{"formula": "diamond cubic Si", "sg": "Fd-3m, No. 227", "case": "Au–Na complex (Au_Si–Na_i), charge +1, spin 1/2, about Cs symmetry, nucleus: Si with 3 Si at 2.33 to 2.36 Å and 1 Au at 2.42 Å, with the most spin, mean of 2 alike", "xc": "hybrid DFT (HSE06)", "remark": "the ground state is unsure; the isotropic part lacks core polarization", "²⁹Si Fermi contact term [MHz]": -57.7, "anisotropic HF interaction constant b for ²⁹Si (defined by A∥ = a + 2b) [MHz]": -23.6}